monoclinic TlBi$_3$Te$_2$I$_6$ [#5], (001) surface by r2SCAN+rVV10 -> E$_{surf}$ 0.19 J m-2
Ag2InGaTe4 [I-4], (110) surface by r2SCAN+rVV10 (remark: perhaps lowered by a distortion) -> E$_{surf}$ 0.48 J m-2
hexagonal cesium potassium nickel oxide (Cs$_2$KNi$_3$O$_6$) [#191] by r2SCAN+U -> K$_0$ 37 GPa
monoclinic B$_4$O$_5$N$_3$H$_7$ [#4] by a fit to the RPA's screening (on r2SCAN's bands) -> range-separation parameter of the model dielectric function 1.36 Å⁻¹